DFT (r2SCAN) predicts that a Pt_W center in W (space group Pm-3n, #223) (the lowest of the inequivalent sites) has a partial charge on platinum from Bader analysis of -1.55 e, a local magnetic moment on Pt of 0 μ_B, an Ω_rel of -2.0 Å3 and a shortest platinum-tungsten distance of 2.83 Å.
r²SCAN on r²SCAN+rVV10 geometries gives a Pt atom (bonded to 4 C, and to 3 Ru of the surface) of intact adsorbed Pt(MeCp)Me3 on Ru(0001)-(2×2) with 0.25 ML of O in hcp sites (coverage 0.99 per nm²) (remark: partly dissociated, with a bond stretched by over 18%) a Pt Bader charge (ground state) of 0.23 e, a Bader charge of Pt with the core hole (hole charge included) of 0.17 e and a ΔN_Bader of the adsorbate (core-hole state minus ground state, overestimates charge transfer) of 0.98.
r²SCAN on r²SCAN+rVV10 geometries predicts that a surface Pt atom (bonded to H and 9 Pt; level with the adsorbate-free surface's top heavy atom; one of 3 alike) beside reacted SiHCl3 (split into Cl3Si (on Pt) and H (on Pt)) on pristine platinum (111) substrate (coverage 0.94 per nm²) (remark: other products may be lower) has a Pt Bader charge (ground state) of -0.01 e and a Bader charge of Pt with the core hole (hole charge included) of 0.05 e.